First-principles data

| compound | symmetry | system | method | result |
|---|---|---|---|---|
| CeCoC₂ (010) | Cc | 5.2 Å thick film | r2SCAN+rVV10 | electron affinity (EA) 3.1 eV |
| LaNiGe₃ (100) | I4mm | 6.6 Å thick film | HISS | average DOS within approximately ±0.2 eV of the Fermi level 0.346 states/eV per atom |